DFT results

When B on Ga's site next to Sc on Ga's site in wurtzite GaN (P63mc) (charge +1, spin 1/2, about Cs symmetry, nucleus: Ga with 4 N at 1.92 to 1.94 Å, 1.94 Å from the atom with the most spin, mean of 2 alike) is calculated with HSE06 (remark: the isotropic part lacks core polarization), the isotropic hyperfine parameter a(⁶⁹Ga) is -103 MHz and the anisotropic part (A∥ − a_iso)/2 of the ⁶⁹Ga hyperfine interaction is -0.95 MHz. We ran DD-PBE0 on HSE06 geometries on a defect pair of an O monovacancy and C substituting for O (VO–CO) in monoclinic gallium oxide (charge -1, spin 1/2, on the O site with 3 Ga at a mean 1.91 Å and the O site with 4 Ga at a mean 2.01 Å, about Cs symmetry, nucleus: Ga with 3 O at 1.86 to 1.89 Å, with the most spin) (remark: this charge is never the stable one; the isotropic part lacks core polarization) and found that its isotropic hyperfine parameter a(⁶⁹Ga) is 3210 MHz and its anisotropic part (A∥ − a_iso)/2 of the ⁶⁹Ga hyperfine interaction is 87.1 MHz. We ran HSE06 on Ga on As's site next to N on As's site in zinc-blende GaAs (F-43m) (charge +1, spin 1/2, about C1 symmetry, nucleus: Ga with 3 As at 2.43 to 2.45 Å and 1 Ga at 2.56 Å, 2.56 Å from the atom with the most spin) (remark: the isotropic part lacks core polarization) and found that its isotropic hyperfine parameter a(⁶⁹Ga) is 218 MHz and its anisotropic part (A∥ − a_iso)/2 of the ⁶⁹Ga hyperfine interaction is 65.0 MHz.